First-principles data

1. Al18Ga12In6N36 doped with mercury: VASP (PBE+U) barrier to hole capture 0.334 eV, DLTS peak temperature 508 K, luminescence energy 2.09 eV
2. Al10Ga26N36 doped with magnesium: HSE06 configuration-coordinate curves (equal parabolas), with PBE+U band edges corrected to HSE06 barrier to hole capture 0.0239 eV